crystal	case	method	remark	result
adsorbate-free Mo(110)	reaction Br* + H* → HBr (ligand's removal by adsorbed hydrogen; following HBr → Br* + H*), surface supercell of 1.12 nm²	r²SCAN+rVV10	not checked against measurements; no saddle was found	E_a 3.35 eV
bilayer-stepped 4H-SiC(000-1), otherwise H-saturated	reaction SiH2(g) → SiH2* (addition to dangling bonds; the Si atom bridges the two sites) at an atom of a step's edge and a top atom bonded to it (bare Si and bare C), surface supercell of 2.62 nm²	r²SCAN+rVV10	this method missed its lab check on barriers; no saddle was found	activation barrier relative to the start of the reaction pathway 0.00 eV
clean Si0.75Ge0.25(001) 2x1	reaction SiH4(g) → SiH3* + H* (dissociative adsorption) at the two atoms of one dimer (bare Si and bare Si), surface supercell of 2.41 nm²	rev-vdW-DF2//r²SCAN+rVV10	r2SCAN+rVV10 missed its lab check on barriers; one random arrangement of the alloy	activation energy with respect to the adsorbed reactant 0.35 eV; energy of the transition state above the separated reactants -0.01 eV; reverse barrier 1.97 eV; energetic span of the reaction path (largest rise from any state to a later one) 0.35 eV
low-cristobalite SiO2(101) with 4.9 single silanol groups per square nanometre	reaction O-Ru(C5H5)* + H2O → O-Ru(OH)* + CpH (co-reactant's ligand exchange; following O-H* + RuCp2 → O-Ru(C5H5)* + CpH; the grafted Ru is bonded to one O and one OH of the surface), surface supercell of 1.63 nm²	rev-vdW-DF2//r²SCAN+rVV10	r2SCAN+rVV10 missed its lab check on barriers; a lower path may exist; a spin crossing wasn't calculated	activation energy with respect to the adsorbed reactant 1.20 eV; energy of the transition state above the separated reactants 0.29 eV; ΔE‡_rev (referenced to an intermediate) 0.46 eV; energetic span δE, max(E_j − E_i) with state j after state i, desorption included 3.49 eV
hydroxylated monoclinic ZrO2(-111), with 4.5 bridging OH per nm², carrying the product of O-H* + RuCp2 → O-Ru(C5H5)* + CpH	reaction Ru(C5H5)* + H2 → RuH(C5H5)* + H* (with that H on an atom that held the fragment), supercell area of 1.33 nm²	HSE06-D3(BJ)//r²SCAN+rVV10	not checked against measurements; a lower path may exist; the precursor's own reaction is doubtful	energy barrier with respect to the adsorbed state 0.88 eV; saddle-point energy relative to the isolated reactants 0.78 eV
Si(001)-(2×1) with no spectator adsorbates around the reaction site	reaction BCl* → B* + Cl* (decomposition of an adsorbed fragment; the group's Cl moves to a surface Si atom that is two bonds from its site) bridging the two atoms of one dimer (Si and Si), surface supercell of 2.36 nm²	RPBE//r²SCAN+rVV10	r2SCAN+rVV10 missed its lab check on barriers	E_a 1.21 eV; reverse barrier 0.60 eV
fluorinated β-Ga2O3(010), θ(F) = 11.6 nm⁻²	ligand transfer F* + HCl → Cl* + HF, which hands Cl to a top Ga atom (originally bonded to 3 F and 2 O), cell area 1.37 nm²	RPBE//r²SCAN+rVV10	r2SCAN+rVV10 missed its lab check on barriers; a higher saddle may lie on the way; the saddle covers only a later part of the step; the saddle may be that of another motion; the surface is metastable, as it has a lower form	E_a from the initial state of the path 0.15 eV; ΔE_TS (relative to the separated reactants) -0.02 eV; highest overall barrier between any state and a later state, with the desorption step counted 0.49 eV
(0001) surface of wurtzite CoO bearing 5.7 bridging OH groups per square nanometre, representing cobalt native oxide	reaction Ru(tmm)(CO)3 → Ru(tmm)(CO)2* + CO (Ru(tmm)(CO)3 = tricarbonyl(trimethylenemethane)ruthenium), supercell area of 1.40 nm²	optB88-vdW//r²SCAN+rVV10	r2SCAN+rVV10 missed its lab check on barriers; a lower path may exist; this method nearly closes the oxide's gap	energy barrier with respect to the adsorbed state 1.29 eV; saddle-point energy relative to the isolated reactants 0.63 eV
hydroxylated (0001) face of α-phase Al2O3 carrying 15.3 × 10¹⁴ bridging OH/cm²	etch step *Al + *OH + HF(g) → *Al-F + H2O(g) (HF turning OH into H2O), cell area 1.37 nm²	RPBE//r²SCAN+rVV10	not checked against measurements; a lower path may exist	reaction barrier with respect to the adsorbed reactant 1.50 eV; ΔE_TS (relative to the separated reactants) 0.94 eV; reverse barrier height referenced to the adsorbed products 1.95 eV
a-Si3N4 surface bearing 4.3 NH2 groups and 4.3 NH groups per nm²	reaction benzaldehyde → C7H6O* (in which the surface's Si-N bond parts), supercell area of 1.16 nm²	ωB97M-V//r²SCAN+rVV10	r2SCAN+rVV10 missed its lab check on barriers; its edge-sharing tetrahedra may be unusually reactive; one patch of a glass that a learned potential made; the slab has a lower form	energy barrier with respect to the adsorbed state 1.21 eV; saddle-point energy relative to the isolated reactants 0.36 eV
Si0.5Ge0.5(100)-(2×1), with one Cl on each dimer atom	etch step (*Si)GeCl3 + HCl(g) → *SiH + GeCl4(g) (HCl breaking the last Ge-Si back bond; once the site has reacted with 2 Cl2), at a site where one Ge atom starts bonded to Cl at 2.17, Cl at 2.17, Cl at 2.17, Si at 2.52 Å, 1.22 nm² cell	rev-vdW-DF2//r²SCAN+rVV10	r2SCAN+rVV10 missed its lab check on barriers; a barrierless path may exist; a higher saddle may lie on the way; includes the strain of a crowded layer; one random arrangement of the alloy; the saddle covers only a later part of the step	reaction barrier with respect to the adsorbed reactant 0.53 eV; ΔE_TS (relative to the separated reactants) 0.33 eV; highest overall barrier between any state and a later state, with the desorption step counted 0.53 eV
non-crystalline TiO2 with 4.1 surface OH groups per square nanometer	reaction MoOCl4 → MoOCl3* + Cl*, supercell area of 1.46 nm²	rev-vdW-DF2//r²SCAN+rVV10	r2SCAN+rVV10 missed its lab check on barriers; a lower path may exist; one patch of a glass that a learned potential made	energy barrier with respect to the adsorbed state 0.53 eV; saddle-point energy relative to the isolated reactants -0.46 eV
amorphous MoO3 with 4.1 × 10¹⁴ OH/cm² (model of Mo native oxide)	reaction O-H* + Ru(C6H6)(chd) → O-Ru(C6H6)(chd·H)* (Ru(C6H6)(chd) = (benzene)(1,3-cyclohexadiene)ruthenium), supercell area of 1.46 nm²	rev-vdW-DF2//r²SCAN+rVV10	r2SCAN+rVV10 missed its lab check on barriers; a lower path may exist; from a constrained structure, not a true saddle; its electronic state is in doubt; one patch of a glass that a learned potential made	energy barrier with respect to the adsorbed state 1.58 eV; saddle-point energy relative to the isolated reactants 0.12 eV
bare Rh(111)	reaction OH* → O* + H* (ligand's decomposition on a metal; following H2O → OH* + H), 0.99 nm² cell	r²SCAN+rVV10	r2SCAN+rVV10's magnetism here may be an artefact	E_a 1.14 eV; reverse barrier 1.34 eV
otherwise clean Si(001)-(2×1) with the first atom dimerised to one Sn atom	reaction Cl* + H* → HCl(g) (recombinative desorption) at neighbouring atoms of two dimers in one row (Si-Cl and Si-H), surface supercell of 2.36 nm²	RPBE//r²SCAN+rVV10	r2SCAN+rVV10 missed its lab check on barriers; no saddle was found	E_a 2.12 eV
(2×1) Ge(100) with one hydrogen atom chemisorbed on each atom of the surface dimers	etch step (*Ge)2(*GeH)GeF + HF(g) → (*Ge)2GeF2 + *GeH2 (HF breaking the Ge-Ge dimer bond), in-plane cell area of 1.28 nm²	HSE06-D3(BJ)//r²SCAN+rVV10	r2SCAN+rVV10 missed its lab check on barriers	reaction barrier measured from the adsorbed initial state 1.49 eV; ΔE_TS vs. isolated reactants 1.07 eV; reverse barrier 1.57 eV
Re(0001) with 1.0×10¹⁴ cm⁻² F adsorbed on the terrace	etch step *ReF3 + *F → ReF4(g) (the Re is an adatom, and takes F from the terrace), cell area 1.05 nm²	r²SCAN+rVV10	not checked against measurements; a higher saddle may lie on the way	E_a 0.90 eV; reverse barrier height referenced to the adsorbed products 0.38 eV
bare (100) face of TiN	reaction CH3S* → CH3* + S* at a full inhibitor layer of methanethiol (bound by MeSH → CH3S* + ½ H2; 6.2 per nm²), supercell area of 1.78 nm²	RPBE//r²SCAN+rVV10	r2SCAN+rVV10 missed its lab check on layers' densities and losses	E_a 1.99 eV
glassy HfF4	ligand transfer F* + SiHCl(CH3)2 → Cl* + SiHF(CH3)2, which hands Cl to a top Hf atom (originally bonded to 6 F), cell area 1.39 nm²	r²SCAN+rVV10	this method missed its lab check on barriers; one site of one small amorphous model	reaction barrier with respect to the adsorbed reactant 0.62 eV; ΔE_TS (relative to the separated reactants) -0.26 eV; reverse barrier height referenced to the adsorbed products 0.81 eV; highest overall barrier between any state and a later state, with the desorption step counted 0.86 eV
bare W(110)	reaction ZrCp(NMe2)3 → C11H22N3Zr* + H* (by C-H scission; ZrCp(NMe2)3 = (cyclopentadienyl)tris(dimethylamido)zirconium), 1.13 nm² cell	rev-vdW-DF2//r²SCAN+rVV10	r2SCAN+rVV10 missed its lab check on barriers; crowded by its periodic images; the adsorbed molecule has a nearly broken bond	energy barrier with respect to the adsorbed state 0.71 eV